Simulation summary

In on Al's site near the interface of amorphous Al2O3 on amorphous InGa3Zn2O8, 4.8 Å into the amorphous Al2O3 from interface 2, at a site bonded to 5 O; TASK (remark: one site in one model; shallow levels aren't counted); charge state stable throughout the band gap of amorphous InGa3Zn2O8 0.00 e